DFT results

According to harmonic transition-state theory on RPBE//rev-vdW-DF2, CH3CHO(ads) → CH3CO(ads) + H(ads) on the W(110) surface has a log10(k_1/s⁻¹), forward step, T = 200 °C of 11.6, a log10(k_1/s⁻¹), forward step, T = 300 °C of 11.9, a log10(k_1/s⁻¹), forward step, T = 400 °C of 12.2, a log₁₀(k_−1/s⁻¹), reverse step, per site with θ = 1 for each reacting adsorbate, T = 300 °C of 5.1 and a log10 of the fraction of gas-phase collisions with the surface that lead to reaction at 300 °C of 0.0.